transition-state theory on HSE06-D3(BJ)//r2SCAN+rVV10 with a ωB97M-V cluster correction gives the reaction OH* + phenol → OPh* + H2O (surface group's replacement) on α-cristobalite SiO$_2$(101) with a single-silanol surface concentration of 4.9 × 10¹⁴ cm⁻² (lateral cell size 1.63 nm²) (remark: not checked against measurements) a log10 of the rate of crossing the barrier in s⁻¹ (from the gas at 1 Torr, per free site, 200 °C) of -6.4, a log10 of the rate of crossing the barrier in s⁻¹ (from the gas at 1 Torr, per free site, 300 °C) of -5.3, a log10 of the rate of crossing the barrier in s⁻¹ (from the gas at 1 Torr, per free site, 400 °C) of -4.5, a log10 of the rate constant of crossing the barrier in s⁻¹ (from the adsorbed state, 100 °C) of -8.5, a log10 of the rate constant of crossing the barrier in s⁻¹ (from the adsorbed state, 200 °C) of -4.1 and a log10 of the rate constant of crossing the barrier in s⁻¹ (from the adsorbed state, 300 °C) of -1.3.